Formula	Space group	System	Method	Remark	Isotropic ⁶⁷Zn hyperfine coupling a [MHz]	Axial ⁶⁷Zn hyperfine coupling b (A∥ = a + 2b) [MHz]
InGaZnO4	P2/m	vacancy of O, Ga and Zn ordered in rows, charge +1, spin 1/2, on the O site with 3 In and 1 Zn at a mean 2.12 Å, about Cs symmetry, nucleus: Zn with 4 O at 1.92 to 2.15 Å, 3.78 Å from the atom with the most spin	HSE06	this charge is never the stable one; the isotropic part lacks core polarization	12.6	2.19
wurtzite ZnO	P63mc	Re on Zn's site, charge +2, spin 3/2, about Cs symmetry, nucleus: Zn with 4 O at 1.92 to 2.09 Å, 3.06 Å from the atom with the most spin, mean of 2 alike	DD-PBE0 on HSE06 geometries	the isotropic part lacks core polarization	7.97	0.21
α-Al₂O₃	-	Zn_Al–V_Al pair, charge -2, spin 1, about C1 symmetry, nucleus: Zn with 6 O at 1.93 to 2.20 Å, part of the defect, 3.75 Å from the atom with the most spin	r2SCAN on HSE06 geometries	the isotropic part lacks core polarization	-13.4	3.07
bixbyite In₂O₃	No. 206	N_O–Zn_In pair, charge +2, spin 1, on the In site with 6 O at a mean 2.19 Å, about C1 symmetry, nucleus: Zn with 4 O at 1.98 to 2.10 Å and 1 N at 2.21 Å, part of the defect, 2.21 Å from the atom with the most spin	HSE06	the isotropic part lacks core polarization	-1.35	1.88